DFT results

At the DFT-PBEsol level, rhombohedral Rb3KSeS4 in R3m, no. 160 (remark: doubtful: it includes the strain energy of another functional's geometry) shows a formation energy per atom of -0.7 eV per atom.

At the DFT (LDA) level, a sheet of PdNb2S6 in C2/m (1 layer) shows a density of states N(E) averaged over approximately EF ± 0.2 eV of 0.179 states/eV per atom.

At the DFT-HSE06 level, a neutral Ge-on-Sn antisite (site 2 of 2) in orthorhombic ordered Si0.5Sn0.25Ge0.25 in Pmm2, no. 25 (supercell of 24 atoms) shows a calculated widest gap in the density of states around EF of 0.808 eV and a calculated HOMO-LUMO gap of 0.808 eV.

At the rigid-ion Morse (force field) level, cubic ordered Ba0.75Sr0.25SnO3 in Im-3m, no. 229 shows a bulk modulus B0 of 154 GPa.

At the DFT-PBEsol level, a B dopant on a Si site (site 3 of 3) in monoclinic ordered Sn0.2Si0.3Ge0.5 in Cm, no. 8 (1 of 9 replaced) shows a length of lattice vector a of 6.960 Å, a unit-cell edge length b of 4.021 Å, a length of lattice vector c of 16.86 Å, a ⟨dNN⟩ (dopant site, 4-fold coordination) of 2.163 Å and a relative variation of the volume per atom of -3.344 %.

At the DFT-r2SCAN level, a neutral vacant Ru site in hexagonal Ru2B3 in P63/mmc, no. 194 (supercell of 40 atoms) shows an average outward displacement of the defect's nearest neighbors of -0.073 Å and a displacement d_max of the most displaced host atom of 0.098 Å.

According to DFT-PBEsol, a Bi dopant on a Zr site in monoclinic ordered Zr0.5Ti0.5H2 in C2/m, no. 12 (1 of 4 replaced) has a length of lattice vector a of 5.536 Å, a unit-cell edge length b of 3.196 Å, a length of lattice vector c of 5.997 Å, a ⟨dNN⟩ (dopant site, 8-fold coordination) of 2.580 Å and a relative variation of the volume per atom of 5.178 %.

According to PET-OMAD-S (machine-learned potential), monoclinic PdPt in C2/m, no. 12 has a formation energy per atom of 0.0 eV per atom.

At the DFT-PBEsol level, the tetragonal CuAuTi2(110) surface in P4mm, no. 99 (t_film = 4.5 Å) shows a density of states N(E) averaged over approximately EF ± 0.2 eV of 1.241 states/eV per atom.

According to DFT-PBEsol, a neutral vacant Si site (site 4 of 4) in trigonal Ge2Si in P3m1, no. 156 (Ge-rich case, periodic cell with 48 atoms) (remark: doubtful) has a ΔEf of 2.0 eV.

According to DFT-PBEsol, TiSSe in P3m1 has a density of states N(E) averaged over approximately EF ± 0.2 eV of 0.261 states/eV per atom and an average Fermi velocity of 3.725 10⁵ m/s.

According to r2SCANh, the rhombohedral SnHgCO(11-20) surface in R3m, no. 160 (t_film = 14.5 Å) has an IP of 5.7 eV.